Calculated properties

compound & symmetry & method & result \\
\hline
AlHf2Nb & P4/mmm & r²SCAN & plasma frequency 3.76 eV; rms Fermi velocity 3.99 ×10⁵ m/s; resistivity times mean free path 14.6 ×10⁻¹⁶ Ω m²; lowest plasma frequency 3.35 eV; highest plasma frequency 4.47 eV; resistivity times mean free path along best axis 10.2 ×10⁻¹⁶ Ω m² \\
Au4BaIn2 & I4/mcm & r²SCAN & nearest neighbours (Au–Au) 2.79 Å; nearest neighbours (Au–In) 2.84 Å; nearest neighbours (Ba–Au) 3.44 Å \\